Computed values

[LDA] SnGeO2 (P4/nmm), +3% biaxial strain in the (001) plane: ΔE vs. the undeformed cell = 18.00 meV per atom, average in-plane stress (tensile positive) = 6.078 GPa
[PET-OMAD-S (machine-learned potential)] InGa4P3As2 (R3m), +3% uniaxial strain along [0001]: ΔE vs. the undeformed cell = 7.590 meV per atom, uniaxial stress (+ tensile, − compressive) = 3.641 GPa
[r2SCAN] Sn9Si7 (Cm), +2.4% biaxial strain in the (001) plane: ΔE vs. the undeformed cell = 9.778 meV per atom, average in-plane stress (tensile positive) = 2.225 GPa
[PET-OMat-S (machine-learned potential)] TaNbW2C4 (P2/m), -1% biaxial strain in the (100) plane: ΔE vs. the undeformed cell = 3.633 meV per atom, average in-plane stress (tensile positive) = -5.330 GPa
[GFN1-xTB (tight binding)] Ge13Si3 (Cm), -1% uniaxial strain along [010]: ΔE vs. the undeformed cell = 0.755 meV per atom, uniaxial stress (+ tensile, − compressive) = -1.013 GPa
[LAK] Ga3AsSb2 (I-4m2), +3% biaxial strain in the (001) plane, other dimensions held (remark: doubtful): ΔE vs. the undeformed cell = 19.41 meV per atom
[non-SCC DFTB (tight binding)] SiO2 (C2/c), +0.8% biaxial strain in the (010) plane: ΔE vs. the undeformed cell = 0.552 meV per atom, average in-plane stress (tensile positive) = 0.793 GPa
[LDA] MnFeBr4, sheet, +2% uniaxial strain in its plane, at right angles to a shortest lattice vector (remark: doubtful: it includes the strain energy of another functional's geometry): ΔE vs. the undeformed cell = 5.047 meV per atom
[PBEsol] SiGe (Pmma), +3% biaxial strain in the (010) plane: ΔE vs. the undeformed cell = 20.97 meV per atom, average in-plane stress (tensile positive) = 4.996 GPa
[r2SCAN] tetragonal GeO2, +1% biaxial strain in the (001) plane, other dimensions held: ΔE vs. the undeformed cell = 2.835 meV per atom, average in-plane stress (tensile positive) = 4.892 GPa
[MACE-MPA-0+D3(BJ) (machine-learned potential)] HfPtS4 (P2/m), -1% uniaxial strain along [100]: ΔE vs. the undeformed cell = 0.308 meV per atom, uniaxial stress (+ tensile, − compressive) = -0.492 GPa
[SevenNet-l3i5 (machine-learned potential)] HfTiW2Mo2 (Imm2), +2% biaxial strain in the (001) plane: ΔE vs. the undeformed cell = 8.418 meV per atom, average in-plane stress (tensile positive) = 3.728 GPa